LiTi3S6 (P-3m1, #164) was studied in LDA, where its electronic density of states near the Fermi level (within about 0.4 eV) equals 0.361 states/eV per atom. Within r²SCAN, Sc_Ta in Ta2Si (ditantalum silicide) (I4/mcm, #140) (substituted fraction x = 1/16) is found to have an electronic density of states near the Fermi level (within about 0.4 eV) of 0.541 states/eV per atom.